{"compound": "bare TiN(100) surface", "system": "surface Ti atom (bonded to 5 N, and to N of the adsorbate; 0.1 Å below the adsorbate-free surface's top heavy atom) beside intact adsorbed NEt3, at a coverage of 0.86/nm²", "method": "r2SCAN on r2SCAN+rVV10 geometries", "net Bader charge of the titanium atom in the ground state [e]": 1.85, "q_Bader(Ti) with the core hole (hole charge included) [e]": 1.47}